Computed values

According to r2SCAN-L, Nb2SiP [P4mm] has an E$_{f}$ of -0.50 eV atom⁻¹.
At the AM05 level, Cr1 Ge2 [#180] (remark: doubtful: it includes the strain energy of another functional's geometry) shows an E$_{f}$ of -0.03 eV atom⁻¹.
According to MACE-MPA-0 (machine-learned potential), Lu1 Ni1 Zn4 [#187] has an E$_{f}$ of -0.33 eV atom⁻¹.
According to DFT-LDA, K1 La1 O6 Ti2 [#12] (remark: doubtful: it includes the strain energy of another functional's geometry) has an E$_{f}$ of -3.34 eV atom⁻¹.
At the DFT (PBEsol) level, In1 Mg1 Rh1 Ti1 [#216] shows an E$_{f}$ of -0.40 eV atom⁻¹.
According to HSE06 hybrid DFT, Ca2 Pb3 Sn1 Te6 [#5] has an E$_{f}$ of -0.88 eV atom⁻¹.
At the TM level, B4 In2 N3 P3 [#21] (remark: doubtful: it includes the strain energy of another functional's geometry) shows an E$_{f}$ of -0.04 eV atom⁻¹.
At the SCAN level, Ag4 Ge1 S4 Se2 Si1 [#8] (remark: doubtful: it includes the strain energy of another functional's geometry) shows an E$_{f}$ of -0.32 eV atom⁻¹.
At the RPA@r2SCAN level, In2 S1 Sb1 [#123] shows an E$_{f}$ of -0.33 eV atom⁻¹.
At the DFT (PBEsol) level, Cd1 S3 Se1 Zn3 [#160] shows an E$_{f}$ of -0.72 eV atom⁻¹.
According to r2SCAN meta-GGA, Ru2 V1 Zr1 [#225] has an E$_{f}$ of -0.39 eV atom⁻¹.
At the DFT (PBEsol) level, Co3CdN [Pm-3m] shows an E$_{f}$ of -0.05 eV atom⁻¹.
At the DFT (PBEsol) level, Fr2MoOBr5 [I4mm] shows an E$_{f}$ of -1.46 eV atom⁻¹.
At the DFT (PBEsol) level, Hf1 Mg1 Zn4 [#191] shows an E$_{f}$ of -0.22 eV atom⁻¹.
At the DFT (PBEsol) level, B2 Ga2 In1 P5 [#8] shows an E$_{f}$ of -0.17 eV atom⁻¹.
According to OFR2, In1 Pt2 W1 [#123] has an E$_{f}$ of -0.25 eV atom⁻¹.
According to AM05, S1 Se3 Sn1 Zn3 [#25] (remark: doubtful: it includes the strain energy of another functional's geometry) has an E$_{f}$ of -0.47 eV atom⁻¹.
At the SevenNet-0 (machine-learned potential) level, Al4 Nb1 Ta3 V4 [#25] (remark: doubtful: it relaxed to a cell whose proportions differ from the given one's by over 8%) shows an E$_{f}$ of -0.24 eV atom⁻¹.
According to TM, Ba2CuAu [R3m] (remark: doubtful: the cell isn't fully relaxed) has an E$_{f}$ of -0.25 eV atom⁻¹.
At the r2SCAN+SOC level, C2 Pb5 Sn1 [#82] (remark: doubtful: it includes the strain energy of another functional's geometry) shows an E$_{f}$ of 0.90 eV atom⁻¹.
At the N12 level, Mn1 Se4 Zn3 [#111] (remark: doubtful: it includes the strain energy of another functional's geometry) shows an E$_{f}$ of -0.50 eV atom⁻¹.
At the PET-OMAD-S (machine-learned potential) level, Pt1 S4 Sn1 [#74] shows an E$_{f}$ of -0.45 eV atom⁻¹.
According to revTPSS, CsNa2P [R3m] (remark: doubtful: it includes the strain energy of another functional's geometry) has an E$_{f}$ of -0.30 eV atom⁻¹.
At the DFT (PBEsol) level, Ag1 Ga4 In1 S4 Se4 [#111] shows an E$_{f}$ of -0.55 eV atom⁻¹.
At the PET-OMAD-S (machine-learned potential) level, Hg1 Se1 Te4 Zn4 [#8] shows an E$_{f}$ of -0.38 eV atom⁻¹.
According to SCAN, Al1 Mo2 W1 [#40] (remark: doubtful: it includes the strain energy of another functional's geometry) has an E$_{f}$ of -0.20 eV atom⁻¹.
At the BEEF-vdW level, Al6 Co4 Mo1 W1 [#139] (remark: doubtful) shows an E$_{f}$ of -0.39 eV atom⁻¹.
At the DFT-LDA level, ordered Ge$_{0.75}$Sn$_{0.25}$ [#12] shows an E$_{f}$ of 0.04 eV atom⁻¹.
At the PET-OMAD-S+D3(BJ) (machine-learned potential) level, Br1 La1 Li1 N1 [#160] shows an E$_{f}$ of -1.45 eV atom⁻¹.
According to PET-OMat-S (machine-learned potential), Y3Ni2Au [P4/mmm] has an E$_{f}$ of -0.55 eV atom⁻¹.
According to DFT-LDA, Ti4 W1 [#12] (remark: doubtful: it includes the strain energy of another functional's geometry) has an E$_{f}$ of 0.02 eV atom⁻¹.
At the r2SCAN+SOC level, RuCuP [F-43m] shows an E$_{f}$ of -0.30 eV atom⁻¹.